crystal; symmetry; functional; remark; highest phonon wavenumber at q = 0 (without LO–TO splitting) [1/cm]
NaAuSe; Cmcm; r2SCAN+rVV10; without LO-TO splitting; 232